With PET-MAD (a learned potential), we obtain for C migration along the O–Si⁴⁺–O path in a-SiO2 containing an oxygen vacancy (around site 63, Si–O–Si angles 127° and 147°) an energy change in the hop of -1.38 eV and a migration barrier of 1.38 eV.
With PET-MAD (a learned potential), we obtain for Ge migration along O–Si⁴⁺–O at the Si(110)/SiO2 interface (model A, site 8, Si–O–Si angles 129° and 153°) an energy change in the hop of -0.231 eV and a migration barrier of 0.527 eV.
Calculations on As hopping along Si⁰-Si²⁺-O at a Si(110)/SiO2 interface, model A (entry 40: Si-Si 2.33 Å, Si-O-Si 145°) at +2.1% strain with charge +1 with PET-MAD (a learned potential) yield an energy change in the hop of 0.832 eV and a migration barrier of 1.89 eV.
Calculations on B migration along the O–Si⁴⁺–O path in a-SiO2 containing an oxygen vacancy (around site 63, Si–O–Si angles 127° and 147°) with PET-MAD (a learned potential) yield an energy change in the hop of -1.31 eV and a migration barrier of 1.38 eV.
With HSE06, we obtain for O hopping along Ge(for Si⁰)-Si²⁺-CH2(for O) at a Si(111)/SiO2 interface, model C (entry 45: Si-Si 2.42 Å, Si-O-Si 139°) with charge +1 an energy change in the hop of 1.26 eV and a migration barrier of 3.77 eV.
With PET-MAD (a learned potential), we obtain for Si hopping along Si²⁺-O-Si²⁺ at a Si(001)/SiO2 interface, model A (across 10: Si-O-Si 139°) an energy change in the hop of -0.0706 eV and a migration barrier of 0.783 eV.
With PET-MAD (a learned potential), we obtain for P hopping along Si³⁺-S(for O)-Si⁴⁺ at a Si(001)/SiO2 interface, model B (across 10: Si-O-Si 138°) with charge +1 an energy change in the hop of 0.247 eV and a migration barrier of 0.247 eV.
With HSE06, we obtain for P hopping along Si⁰-Si³⁺-NH(for O) at a Si(110)/SiO2 interface, model A (entry 43: Si-Si 2.37 Å, Si-O-Si 145°) at +1.5% strain with charge +1 an energy change in the hop of 1.61 eV and a migration barrier of 1.61 eV.